First-principles data

Within HISS, a W substitutional on Ga (WGa) in wurtzite GaN (spin-polarized, total moment 1 μB at charge state +2 and 2 μB at charge state +1) (remark: such values missed their lab check) is found to have an emission width at 0 K (electron capture at charge +2) of 0.48 eV and an emission width at 0 K (hole capture at charge +1) of 0.48 eV.
A Zr substitutional on Hf (ZrHf) in monoclinic HfO₂ (spin-polarized, total moment 0 μB at charge state 0 and 1 μB at charge state -1) was studied in r2SCAN (remark: one charge would lose its carrier to a band; the host also self-traps holes; such values missed their lab check), where its emission width at 0 K (hole capture at charge -1) equals 0.49 eV.
Substitutional Mn (MnSi) in Si-I (spin-polarized, total moment 2 μB at charge state +1 and 3 μB at charge state 0) was studied in r2SCAN (remark: may be a broken-symmetry spin state; such values missed their lab check), where its emission width at 0 K (electron capture at charge +1) equals 0.03 eV.
A Pb substitutional on Si (PbSi) in α-quartz SiO₂ [P3₂21, No. 154] (spin-polarized, total moment 0 μB at charge state 0 and 1 μB at charge state -1) was studied in HSE06 (remark: such values missed their lab check), where its emission width at 0 K (electron capture at charge 0) equals 0.53 eV and its emission width at 0 K (hole capture at charge -1) equals 0.59 eV.
Within DD-r2SCAN, a Rh substitutional on Al (RhAl) in α-Al₂O₃ (spin-polarized, total moment 1 μB at charge state -1 and 2 μB at charge state -2) (remark: such values missed their lab check) is found to have an emission width at 0 K (electron capture at charge -1) of 0.81 eV and an emission width at 0 K (hole capture at charge -2) of 0.73 eV.
A Mg substitutional on Si (MgSi) in 4H-SiC [P6₃mc, No. 186] (at the k site of Si, total magnetic moment 3 μ_B for q = +1 and 2 μ_B for q = 0) was studied in r2SCAN (remark: such values missed their lab check), where its emission width at 0 K (electron capture at charge +1) equals 0.28 eV.
Within DD-r2SCAN, a Te substitutional on O (TeO) in baddeleyite (ZrO₂) (3-fold Zr-coordinated O site, mean distance 2.09 Å, total magnetic moment 1 μB for q = +3 and 0 μB for q = +2, metastable configuration for q = +3) (remark: it has rearranged away from the named sites; one charge is never the lowest (negative U); the host also self-traps holes; such values missed their lab check) is found to have an emission width at 0 K (hole capture at charge +2) of 0.49 eV.
A Fe interstitial defect (Feᵢ) in beta-Si₃N₄ (spin-polarized, total moment 4 μB at charge state +2 and 3 μB at charge state +1) was studied in HISS (remark: such values missed their lab check), where its emission width at 0 K (electron capture at charge +2) equals 0.57 eV and its emission width at 0 K (hole capture at charge +1) equals 0.58 eV.
A H interstitial defect (Hᵢ) in zinc-blende SiGe (ordered compound, not a random alloy, M_tot(q = 0) = 1 μB, M_tot(q = -1) = 0 μB) was studied in HISS (remark: one charge is never the lowest (negative U); such values missed their lab check), where its emission width at 0 K (electron capture at charge 0) equals 0.19 eV and its emission width at 0 K (hole capture at charge -1) equals 0.09 eV.
N on Al's site in wurtzite AlN [P63mc] (net spin 0 μB at charge 0 and 1 μB at charge -1, in a metastable form at charge 0) was studied in HSE06 (remark: a lower electronic state was found; such values missed their lab check), where its emission width at 0 K (electron capture at charge 0) equals 0.56 eV and its emission width at 0 K (hole capture at charge -1) equals 0.55 eV.